Simulation summary

- K3LuBr6 [C2/m, no. 12]: r2SCAN ⟨d_NN⟩ (Lu site, 6-fold coordination) 2.745 Å
- LuAlO3 [P21/m]: HSE06 ⟨d_NN⟩ (Lu site, 6-fold coordination) 2.230 Å
- CaMgLuWO6 [Cm, no. 8]: r2SCAN ⟨d_NN⟩ (Lu site, 6-fold coordination) 2.192 Å
- LuAgSe2 [P2/m, no. 10]: r2SCAN ⟨d_NN⟩ (Lu site, 6-fold coordination) 2.814 Å
- YLuCu2Te4 [P2/m, no. 10]: r2SCAN ⟨d_NN⟩ (Lu site, 6-fold coordination) 3.049 Å
- Lu2Hf2O7 [C2/m, no. 12]: HSE06 ⟨d_NN⟩ (Lu site, 6-fold coordination) 2.253 Å
- Lu2In2Se5S [Cm, no. 8]: rVV10 ⟨d_NN⟩ (Lu site, 6-fold coordination) 2.830 Å
- BaSrLu2Se6 [Cm, no. 8]: r2SCAN ⟨d_NN⟩ (Lu site, 6-fold coordination) 2.798 Å